[MACE-MPA-0 (machine-learned potential)] tetragonal VPdAu(110) surface in I4mm, film 3.9 angstroms in thickness: surface energy = 1.44 J/m2
[HSEsol] Ru2IrSi3 in P4/mmm, (101) surface, 5.6 Å film (remark: doubtful): density of states within about 0.2 eV of the Fermi level = 0.273 states/eV per atom
[DFT-PBEsol] tetragonal In5CN4 in I4/m: reflectance at 589 nm = 22.86 %, refractive index at 589 nm = 2.702, extinction coefficient at 589 nm = 0.554, refractive index at 193 nm = 1.396, extinction coefficient at 193 nm = 2.053
[DFT-r2SCAN] orthorhombic Pt3Ni7 in Pmm2, Co_Ni (site 3 of 7), 1/28 substitution: density of states within about 0.4 eV of the Fermi level = 1.102 states/eV per atom, spin polarisation near the Fermi level = -62.99 %, net spin moment of the cell = 26.63 μB, largest spin moment on one atom = 2.053 μB
[DFT-r2SCAN] tetragonal Mg4RhCu(100) surface in I422, film 9.5 angstroms in thickness: work function = 3.46 eV
[DFT-r2SCAN] monoclinic CaPdGe(010) surface in P21/c, film 8.6 angstroms in thickness: work function = 3.48 eV
[DD-r2SCANH] normal spinel magnesium aluminate, Cu_Mg, 12.5% Cu-doped (remark: doubtful: the run may have ended in a false, metastable or unconverged electronic or spin state): calculated widest gap near the Fermi level = 4.853 eV, calculated gap between filled and empty levels = 0.000 eV, largest spin moment on one atom = 0.743 μB
[HISS] rhombohedral Hf6CN5 in R-3: density of states within about 0.4 eV of the Fermi level = 0.162 states/eV per atom
[SevenNet-l3i5 (machine-learned potential)] orthorhombic MnCoAlB2(010) surface in Amm2, film 5.8 angstroms in thickness: surface energy = 2.69 J/m2
[DFT-HSE06] hexagonal La6RhSn2 in P-62m: calculated band gap = 0.00 eV
[DFT-r2SCAN] La4GePTe2 in P2/m: lattice constant a = 7.690 Å, lattice constant b = 4.445 Å, lattice constant c = 7.899 Å
[DFT-HSE06] Ag2Ga2SSe3 in C2: calculated band gap = 1.59 eV
[DFT-HSE06] monoclinic Zn7S3Te3Se in Cm (remark: doubtful: it includes the strain energy of another functional's geometry): energy of mixing from Zn7S3Te4 and Zn7S3Se4 in the Imm2 structure = 4.218 meV/atom
[DFT-PBEsol] fluorite-type purple plague(311) surface, film 9.1 angstroms in thickness: work function = 4.64 eV
[DFT-r2SCAN] hexagonal VSn2(0001) surface in P6422, film 12.1 angstroms in thickness (remark: doubtful): work function = 4.21 eV
[r2SCAN+SOC] tetragonal Ti2MoGe2 in P4/mbm (remark: doubtful: it includes the strain energy of another functional's geometry): formation energy = -0.60 eV/atom